Simulation summary

| formula | symmetry | method | remark | magnetic moment [Bohr magnetons per atom] |
|---|---|---|---|---|
| YCo3B2 | P6/mmm | r²SCAN+rVV10 | in its own antiferromagnetic order | 0.0 |